First-principles data

an O vacancy in amorphous In-Ta oxide (In:Ta = 5:1), 11 sampled sites that can trap electrons, Fermi level at the conduction band minimum by DD-PBE0 (remark: a learned potential made the glass; not checked against measurements; single trapped electrons weren't searched, and may be lower in hybrids) → percentage of sites favoring the +2 charge state energetically 55 %, percentage of sites favoring the 0 charge state energetically 45 %